GGA-PBEsol predicts that tiemannite (mercury(II) selenide) ((001) biaxial strain, ε_∥ = +4.5%, ε_⊥ = 0) has a mean distance to the nearest neighbour of 2.742 Å, a shortest distance from Se to its first shell of neighbours of 2.742 Å and a longest distance from Se to its first shell of neighbours of 2.742 Å. PBE+D3(BJ) predicts that cadmium dichloride (R-3m, No. 166) (+2% axial strain along [11-20] at fixed cross-section) has a mean distance to the nearest neighbour of 2.649 Å, a shortest distance from Cl to its first shell of neighbours of 2.649 Å and a longest distance from Cl to its first shell of neighbours of 2.672 Å. DFT-LDA gives Si7 Sn1 (P2_1/m, No. 11) (+1.6% axial strain along [001] at fixed cross-section) a mean distance to the nearest neighbour of 2.381 Å, a shortest distance from Sn to its first shell of neighbours of 2.500 Å and a longest distance from Sn to its first shell of neighbours of 2.693 Å. GGA-PBEsol predicts that In4GaAs3Sb2 (Cm) (+1.6% biaxial strain in the (010) plane, other dimensions held) has a mean distance to the nearest neighbour of 2.643 Å, a shortest distance from Sb to its first shell of neighbours of 2.689 Å and a longest distance from Sb to its first shell of neighbours of 2.848 Å. GGA-PBEsol gives rock-salt lithium hydride (applied [110]–[001] shear of +5.4%) a mean distance to the nearest neighbour of 1.987 Å, a shortest distance from H to its first shell of neighbours of 1.987 Å and a longest distance from H to its first shell of neighbours of 1.987 Å. DFT-LDA predicts that In1 Pt3 (Pm-3m, No. 221) (in the unit cell of Pt3Ag) has a mean distance to the nearest neighbour of 2.771 Å and a mean distance from the In site to its 12 nearest neighbours of 2.771 Å. DFT-LDA predicts that skutterudite rhodium triantimonide ((001) biaxial strain, ε_∥ = +2.4%, ε_⊥ = 0) has a mean distance to the nearest neighbour of 2.628 Å, a shortest distance from Sb to its first shell of neighbours of 2.613 Å and a longest distance from Sb to its first shell of neighbours of 3.022 Å. GGA-PBEsol predicts that Be4 Ti1 V1 (F-43m, No. 216) ((110) biaxial strain, ε_∥ = +2.4%, ε_⊥ = 0) has a mean distance to the nearest neighbour of 2.359 Å, a shortest distance from V to its first shell of neighbours of 2.616 Å and a longest distance from V to its first shell of neighbours of 2.789 Å. GGA-PBEsol predicts that Ba1 Se6 Sr1 Zr2 (P-6m2, No. 187) (in the unit cell of BaSrZr2S6) has a mean distance to the nearest neighbour of 2.768 Å and a mean distance from the Se site to its 2 nearest neighbours of 2.619 Å. r²SCAN gives Hf1 O8 Ti2 W1 (Imm2, No. 44) (-2.4% axial strain along [010] at fixed cross-section) a mean distance to the nearest neighbour of 1.968 Å, a shortest distance from Ti to its first shell of neighbours of 1.957 Å and a longest distance from Ti to its first shell of neighbours of 1.989 Å. GGA-PBE predicts that Mo1 O6 W1 (P4mm, No. 99) ((001) biaxial strain, ε_∥ = +1.5%, ε_⊥ = 0) has a mean distance to the nearest neighbour of 1.835 Å and a longest distance from O to its first shell of neighbours of 1.935 Å. GGA-PBE predicts that Co2 Ge1 Pd2 Si1 (Pm, No. 6) (in the unit cell of Co2Ni2SiGe) has a mean distance to the nearest neighbour of 2.278 Å and a mean distance from the Pd site to its 13 nearest neighbours of 2.613 Å. DFT-LDA gives Co2 Si2 Ti1 V1 (P2_1/m, No. 11) ((001) biaxial strain, ε_∥ = +2%, ε_⊥ = 0) a mean distance to the nearest neighbour of 2.351 Å, a shortest distance from Co to its first shell of neighbours of 2.245 Å and a longest distance from Co to its first shell of neighbours of 2.315 Å. GGA-PBE gives Ba2 O9 Sr1 Zr3 (P4mm, No. 99) (in the unit cell of Ba2SrTi3O9) a mean distance to the nearest neighbour of 2.150 Å and a mean distance from the Zr site to its first shell of neighbours of 2.003 Å. GGA-PBEsol predicts that Cd1 Sn2 Sr1 (Amm2, No. 38) (in the unit cell of CaCdSn2) has a mean distance to the nearest neighbour of 2.976 Å and a mean distance from the Sr site to its 9 nearest neighbours of 3.330 Å. GGA-PBEsol gives a two-dimensional (2D) nanosheet of As1 Bi1 O4 S4 Ta2 a mean distance to the nearest neighbour of 2.108 Å, a height between the outermost atoms of 2.679 Å, a lattice constant a of 6.694 Å, a lattice constant b of 12.87 Å and a mean distance from the As site to its 3 nearest neighbours of 2.302 Å. GGA-PBEsol predicts that Rb2Pd3Se4 (Fddd) (+2% uniaxial strain along [010], other dimensions held) has a mean distance to the nearest neighbour of 2.716 Å, a shortest distance from Rb to its first shell of neighbours of 3.630 Å and a longest distance from Rb to its first shell of neighbours of 4.240 Å. GGA-PBEsol predicts that C1 Cr1 N1 Ti1 (R3m, No. 160) ((0001) biaxial strain, ε_∥ = +2%, ε_⊥ = 0) (remark: not the ground state) has a mean distance to the nearest neighbour of 2.072 Å, a shortest distance from N to its first shell of neighbours of 2.105 Å and a longest distance from N to its first shell of neighbours of 2.130 Å. PBE+D3(BJ) predicts that TaPF (P3m1) (+2% uniaxial strain along [1-100], other dimensions held) has a mean distance to the nearest neighbour of 2.330 Å, a shortest distance from P to its first shell of neighbours of 2.437 Å and a longest distance from P to its first shell of neighbours of 2.438 Å. r²SCAN predicts that a two-dimensional (2D) nanosheet of S3 Se1 Sn1 Ta1 (isotropic in-plane strain of -1%) has a mean distance to the nearest neighbour of 2.489 Å, a height between the outermost atoms of 2.993 Å, a shortest distance from Ta to its first shell of neighbours of 2.377 Å and a longest distance from Ta to its first shell of neighbours of 2.649 Å. GGA-PBEsol predicts that Cd3 Ga1 In1 O6 (R3m, No. 160) (in the unit cell of Cd3InAlO6) has a mean distance to the nearest neighbour of 2.128 Å and a mean distance from the Ga site to its 6 nearest neighbours of 2.163 Å. DFT-LDA predicts that Ge4 Si3 Sn1 (P3m1, No. 156) (applied [0001]–[1-100] shear of +4.5%) has a mean distance to the nearest neighbour of 2.408 Å, a shortest distance from Sn to its first shell of neighbours of 2.519 Å and a longest distance from Sn to its first shell of neighbours of 2.576 Å. GGA-PBE gives Hf3NbO8 (Pmm2) (-2.25% uniaxial strain along [001], other dimensions held) a mean distance to the nearest neighbour of 2.059 Å, a shortest distance from Nb to its first shell of neighbours of 2.040 Å and a longest distance from Nb to its first shell of neighbours of 2.050 Å. GGA-PBEsol predicts that a two-dimensional (2D) nanosheet of Br4 Cd1 Pb1 (isotropic in-plane strain of -0.5%) has a mean distance to the nearest neighbour of 2.816 Å, a height between the outermost atoms of 3.324 Å, a shortest distance from Br to its first shell of neighbours of 2.769 Å and a longest distance from Br to its first shell of neighbours of 3.010 Å.